DFT results

According to r2SCAN meta-GGA, the (310) facet of Si [Fd-3m] (one face of a slab cut with steps, 18.1 Å thick, lateral cell 10.18 by 10.18 Å, included angle 115°, Si lying 0.55 Å under that face's outermost atom) has a net Bader charge of -0.24 e and a nearest-neighbour Si-Si distance of 2.26 Å. At the r2SCAN meta-GGA level, the (100) facet of palladium silicide (PdSi) [Pnma] (MnP-type structure, axes b < a < c, 16.7 Å slab, a corrugated cut whose sides interlock by 0.03 Å, with Pd outermost on both sides, reconstructed in a cell of 6.13 × 6.91 Å, for the outermost Si atom) shows a net Bader charge of 0.22 e and a nearest-neighbour Si-Si distance of 2.386 Å. According to r2SCAN meta-GGA, the (210) facet of magnesium oxide (MgO) [Fm-3m] (15.9 Å thick slab, stepped cleavage, 4.20 × 9.38 Å surface cell, O atom 0.92 Å below the topmost atom) has a net Bader charge of -1.67 e and a d_min(O-Mg) of 1.986 Å. At the r2SCAN+rVV10 level, the (10-10) surface of HfS2 [P-3m1] (1T polytype, 15.7 Å slab, with a stepped cut in a cell of 3.63 × 11.75 Å, for the Hf atom 1.58 Å below the outermost atom) (remark: may depend on the slab's thickness) shows a net Bader charge of 2.16 e and a d_min(Hf-S) of 2.406 Å. At the r2SCAN meta-GGA level, the (100) facet of Si2N2O [Cmc21] (sinoite structure, axes c < b < a, 17.8 Å slab, a cut that shares one atomic plane's atoms between the two sides, with O outermost on both sides, reconstructed in a cell of 7.33 × 7.33 Å at 97°, on one of the slab's two faces, for the Si atom 1.23 Å below the outermost atom) (remark: may depend on the slab's thickness; the clean faces are a reconstruction, which may need heat to form; the slab may have begun to change phase, so it may depend on the thickness) shows a net Bader charge of 3.09 e and a d_min(Si-O) of 1.688 Å. At the r2SCAN meta-GGA level, the (111) facet of lead telluride (PbTe) [Fm-3m] (18.9 Å thick slab, stepped cleavage, 4.62 × 8.00 Å surface cell, Te atom 1.40 Å below the topmost atom) (remark: may depend on the slab's thickness) shows a net Bader charge of -0.70 e and a d_min(Te-Pb) of 3.065 Å. At the r2SCAN meta-GGA level, the (111) facet of zinc telluride (ZnTe) [F-43m] (one face of a slab cut with steps, 21.2 Å thick, lateral cell 8.65 by 8.65 Å, included angle 60°, Te lying 0.08 Å under that face's outermost atom) (remark: may depend on the slab's thickness) shows a net Bader charge of -0.63 e and a d_min(Te-Zn) of 2.676 Å.